orthorhombic Ti$_3$AlB$_4$ (Pmmm), $\mathrm{V_{B}}$ (q = 0) center (8-fold site), 32-atom cell, μ$_i$ = μ$_i$(pure element)
functional: GGA-PBEsol
defect formation enthalpy ΔH$_f$: 2.96 eV

rhombohedral Ti$_2$Al$_2$Hf$_2$C$_5$ (R-3m), $\mathrm{V_{Hf}}$ (q = 0) center, 33-atom cell, μ$_i$ = μ$_i$(pure element)
functional: SevenNet-0 (machine-learned potential)
defect formation enthalpy ΔH$_f$: 6.02 eV

trigonal In$_2$Al$_4$P$_5$Sb (P3m1), $\mathrm{Cu_{i}}$ (q = 0) center, 36-atom cell, μ$_i$ = μ$_i$(pure element)
functional: DFT-LDA
remark: doubtful: it includes the strain energy of another functional's geometry
defect formation enthalpy ΔH$_f$: 1.36 eV

monoclinic ordered In$_{0.75}$Al$_{0.25}$N (Pm), $\mathrm{V_{Al}}$ (q = 0) center (site 1 of 2), 32-atom cell, μ$_i$ = μ$_i$(pure element)
functional: GGA-PBEsol
defect formation enthalpy ΔH$_f$: 8.98 eV

Sc4GeSe3 (I4/mmm), neutral Se vacancy (site 1 of 2), 32-atom cell, from the pure elements
functional: PET-OMAD-S (machine-learned potential)
defect formation enthalpy ΔH$_f$: 4.20 eV

Sr2Rh4BiSb3 (C222), neutral Sb vacancy (5-fold site), 30-atom cell, from the pure elements
functional: DFT-LDA
remark: doubtful: it includes the strain energy of another functional's geometry
defect formation enthalpy ΔH$_f$: 3.99 eV

trigonal Ca$_3$AuSn$_3$Ge$_2$ (P31m), $\mathrm{V_{Ge}}$ (q = 0) center, 27-atom cell, μ$_i$ = μ$_i$(pure element)
functional: N12
remark: doubtful: it includes the strain energy of another functional's geometry
defect formation enthalpy ΔH$_f$: 0.79 eV

tetragonal B$_4$P$_2$AsSb (P-4m2), $\mathrm{B_{P}}$ (q = 0) center, 32-atom cell, μ$_i$ = μ$_i$(pure element)
functional: GGA-PBEsol
defect formation enthalpy ΔH$_f$: 2.72 eV

tetragonal YPdAuAg (I-4m2), $\mathrm{Y_{Ag}}$ (q = 0) center, 32-atom cell, μ$_i$ = μ$_i$(pure element)
functional: optB88-vdW
remark: doubtful: it includes the strain energy of another functional's geometry
defect formation enthalpy ΔH$_f$: 0.50 eV

orthorhombic Si$_4$C (Imm2), $\mathrm{V_{Si}}$ (q = 0) center (site 3 of 5), 30-site supercell, μ_C at the C-rich limit
functional: r2SCAN+rVV10
defect formation enthalpy ΔH$_f$: 1.59 eV

hexagonal ZrPd$_2$Sb (P6$_3$/mmc), $\mathrm{V_{Zr}}$ (q = 0) center, 32-atom cell, μ$_i$ = μ$_i$(pure element)
functional: r2SCAN+SOC
remark: doubtful: it includes the strain energy of another functional's geometry
defect formation enthalpy ΔH$_f$: 2.98 eV

monoclinic K$_2$CdAsH (P2$_1$/m), $\mathrm{V_{H}}$ (q = 0) center, 30-atom cell, μ$_i$ = μ$_i$(pure element)
functional: GGA-PBEsol
remark: doubtful: it relaxed to a cell whose proportions differ from the given one's by over 8%
defect formation enthalpy ΔH$_f$: 0.77 eV

triclinic Ti$_6$CN$_2$O$_3$ (P-1), $\mathrm{V_{Ti}}$ (q = 0) center (next to 1 C, 2 N and 3 O), 36-atom cell, μ$_i$ = μ$_i$(pure element)
functional: r2SCAN+rVV10
defect formation enthalpy ΔH$_f$: 1.79 eV

trigonal SnGe$_{11}$ (P31m), $\mathrm{V_{Ge}}$ (q = 0) center (site 3 of 5), 36-site supercell, μ_Ge at the Ge-rich limit
functional: HSE06 hybrid DFT
remark: doubtful: it includes the strain energy of another functional's geometry
defect formation enthalpy ΔH$_f$: 2.53 eV

trigonal ordered ZnS$_{0.125}$Se$_{0.875}$ (P3m1), $\mathrm{V_{Se}}$ (q = 0) center (site 1 of 7), 48-atom cell, μ$_i$ = μ$_i$(pure element)
functional: PET-OMat-S (machine-learned potential)
defect formation enthalpy ΔH$_f$: 3.56 eV

triclinic Nb$_3$Se$_5$ (P1), $\mathrm{V_{Nb}}$ (q = 0) center (site 5 of 6), 48-site supercell, μ_Nb at the Nb-rich limit
functional: rev-vdW-DF2
remark: doubtful: it includes the strain energy of another functional's geometry
defect formation enthalpy ΔH$_f$: 3.65 eV

Heusler-type trimanganese silicide, $\mathrm{V_{Si}}$ (q = 0) center, 32-site supercell, μ_Mn at the Mn-rich limit
functional: GGA-PBEsol
remark: doubtful: the cells may be in different spin or electronic states, so their differences needn't come from the stated change
defect formation enthalpy ΔH$_f$: 2.52 eV

monoclinic Zr$_2$NiS$_4$ (Cm), $\mathrm{Zr_{Ni}}$ (q = 0) center, 35-atom cell, μ$_i$ = μ$_i$(pure element)
functional: r2SCAN meta-GGA
defect formation enthalpy ΔH$_f$: 0.02 eV

monoclinic Co$_2$Hf$_3$Si$_4$ (C2/m), $\mathrm{V_{Hf}}$ (q = 0) center (13-fold site), 27-atom cell, μ$_i$ = μ$_i$(pure element)
functional: WC
remark: doubtful: it includes the strain energy of another functional's geometry
defect formation enthalpy ΔH$_f$: 3.25 eV

cubic HfFe$_4$Pd (F-43m), $\mathrm{V_{Hf}}$ (q = 0) center, 24-atom cell, μ$_i$ = μ$_i$(pure element)
functional: HSE06 hybrid DFT
remark: doubtful: it includes the strain energy of another functional's geometry
defect formation enthalpy ΔH$_f$: 3.34 eV

La2Pd3Ge5 (C2/c), neutral Ge vacancy (site 1 of 3), 40-atom cell, from the pure elements
functional: PET-MAD-S 1.6 (machine-learned potential)
defect formation enthalpy ΔH$_f$: 1.09 eV

Ti4TaN4 (I4/m), neutral Ti vacancy, 36-atom cell, from the pure elements
functional: HSE06 hybrid DFT
remark: doubtful: it includes the strain energy of another functional's geometry
defect formation enthalpy ΔH$_f$: 3.85 eV

RuIrNi2Al4 (R-3m), neutral Al-on-Ir antisite, 32-atom cell, from the pure elements
functional: MACE-MPA-0 (machine-learned potential)
defect formation enthalpy ΔH$_f$: 2.41 eV

Ni6InSn (P-6m2), neutral Ni vacancy (site 2 of 2), 24-atom cell, from the pure elements
functional: LAK
remark: doubtful: it includes the strain energy of another functional's geometry
defect formation enthalpy ΔH$_f$: 0.44 eV